PBEsol run on Ti2IrCo [R-3m], Ta substituting for Ti, 1 in 16 finished: density of states N(E) averaged over approximately EF ± 0.4 eV = 0.881 states/eV per atom, total magnetization of the cell = 0.015 μB, maximum atom-resolved spin moment = 1.184 μB
HSE06 run on MoSi [No. 129], neutral Va_Si, periodic cell with 32 atoms finished: density of states N(E) averaged over approximately EF ± 0.4 eV = 0.302 states/eV per atom
r²SCAN+rVV10 run on CoTeI [Pmmn], neutral I-on-Te antisite, 24-atom cell finished: density of states N(E) averaged over approximately EF ± 0.4 eV = 0.372 states/eV per atom, spin polarisation of the electronic states near the Fermi level = 12.56 %, total magnetization of the cell = 1.86 μB, maximum atom-resolved spin moment = 0.587 μB
SCAN+rVV10 run on Nb2CrMn [P4/mmm] finished: density of states N(E) averaged over approximately EF ± 0.4 eV = 0.687 states/eV per atom
rev-vdW-DF2 run on YRuIrSi2 [I-4m2], neutral Y vacancy, 25-atom cell finished: density of states N(E) averaged over approximately EF ± 0.4 eV = 0.407 states/eV per atom
r²SCAN+rVV10 run on MgScPd₄Ga₂ [No. 123] finished: density of states N(E) averaged over approximately EF ± 0.4 eV = 0.441 states/eV per atom
r2SCAN run on La₅YIn₆ [No. 12], neutral Va_La (site 1 of 3), periodic cell with 24 atoms finished: density of states N(E) averaged over approximately EF ± 0.4 eV = 0.737 states/eV per atom
r2SCAN run on CaY₂Au₂CuIn₃ [No. 8], Li_Au, 1 out of 6 finished: density of states N(E) averaged over approximately EF ± 0.4 eV = 0.467 states/eV per atom
MS-PBEl run on Y₅Ag [No. 123], Ta_Y (site 1 of 3), 1 out of 20 finished: density of states N(E) averaged over approximately EF ± 0.4 eV = 1.332 states/eV per atom
BEEF-vdW run on Nb3Mo3PtAl [R3], Zn substituting for Al, 1 in 4 finished: density of states N(E) averaged over approximately EF ± 0.4 eV = 1.073 states/eV per atom
r²SCAN+rVV10 run on TiCr₂Te₆ [No. 12] finished: density of states N(E) averaged over approximately EF ± 0.4 eV = 0.387 states/eV per atom, spin polarisation of the electronic states near the Fermi level = 22.69 %, maximum atom-resolved spin moment = 3.149 μB
MS1 run on PdCuAu₆ [No. 139] finished: density of states N(E) averaged over approximately EF ± 0.4 eV = 0.355 states/eV per atom
WC run on TaW2S4Se2, sheet finished: density of states N(E) averaged over approximately EF ± 0.4 eV = 0.325 states/eV per atom
r2SCAN run on ScTi₃ [No. 59] finished: density of states N(E) averaged over approximately EF ± 0.4 eV = 1.133 states/eV per atom
TASK run on CaLaPt₂Ni₆B₂ [No. 191], neutral La_Pt, periodic cell with 36 atoms finished: density of states N(E) averaged over approximately EF ± 0.4 eV = 0.362 states/eV per atom
r²SCAN+D3(BJ) run on niobium diselenide [No. 187], Ti_Nb (site 3 of 3), 1 out of 12 finished: density of states N(E) averaged over approximately EF ± 0.4 eV = 0.650 states/eV per atom, spin polarisation of the electronic states near the Fermi level = 9.33 %, maximum atom-resolved spin moment = 0.552 μB
vdW-DF2 run on Sc2Hf3NbN6 [C2/m], neutral Sc-on-Hf antisite (site 2 of 2), 36-atom cell finished: density of states N(E) averaged over approximately EF ± 0.4 eV = 0.271 states/eV per atom
PBEsol run on SrMg4In8 [C2/m], neutral Mg interstitial, 26-atom cell finished: density of states N(E) averaged over approximately EF ± 0.4 eV = 0.429 states/eV per atom
vdW-DF3-opt2 run on zirconium diselenide [No. 12] finished: density of states N(E) averaged over approximately EF ± 0.4 eV = 0.262 states/eV per atom
LDA run on BaAu₂GaAl [No. 67] finished: density of states N(E) averaged over approximately EF ± 0.4 eV = 0.552 states/eV per atom
PBEsol run on Nb₄Co₃Rh [No. 42] finished: density of states N(E) averaged over approximately EF ± 0.4 eV = 1.092 states/eV per atom, max. Γ phonon freq. (computed cell) = 264.7 cm^-1
rMS-RPBEl run on ScZrAl [No. 107], Ta_Zr, 1 out of 9 finished: density of states N(E) averaged over approximately EF ± 0.4 eV = 0.810 states/eV per atom
vdW-DF3-opt1 run on CoPdSi [No. 129], neutral Si_Pd, periodic cell with 24 atoms finished: density of states N(E) averaged over approximately EF ± 0.4 eV = 0.655 states/eV per atom
PBEsol run on C15 RbBi₂ (remark: doubtful: the k-mesh, or the interpolation on it, may be too coarse) finished: density of states N(E) averaged over approximately EF ± 0.4 eV = 0.349 states/eV per atom